Calculations on the v_Cd[0] defect (6-fold site) in inverse spinel Cd2O4Sn [Imma, no. 74] (28-atom cell) with revPBE yield a largest spin moment on one atom of 0.265 μB.

Calculations on the N_O defect in HfO4Zn2 [I41/amd, no. 141] (1 in 16) with GGA-PBEsol (remark: doubtful) yield a net spin moment of the cell of 0.999 μB.

Calculations on Lu substituting for Ca in Ca3NbO4 [Pm-3m] (1 in 12) with GGA-PBEsol yield a density of states within about 0.4 eV of the Fermi level of 0.390 states/eV per atom.

Calculations on the (010) surface of WMo [Imma] (6.7 Å film) with PET-OMat-S (machine-learned potential) yield a surface energy of 3.0 J/m².

With GGA-PBE, we obtain for the (001) surface plane of karrooite (MgO5Ti2) (5.0 Å film) a calculated smallest direct gap of 3.051 eV. Experimentally, bulk MgO5Ti2 (pseudobrookite, Cmcm) has a band gap of 3.4 eV.

With MACE-MPA-0 (machine-learned potential), we obtain for the GaInSb2(11-20) surface [P3m1, no. 156] (6.7 Å film) a surface energy of 0.3 J/m².

Calculations on AsGa2P [Pmn21, no. 31] with GGA-PBEsol yield a volume of 21 Å³ per atom.

With GGA-PBE, we obtain for the Ge2SiSn(11-20) surface [P3m1, no. 156] (8.2 Å film, hydrogen-capped) (remark: doubtful: it includes the strain energy of another functional's geometry) a surface energy relative to the bulk and H2 molecules of 0.294 J/m².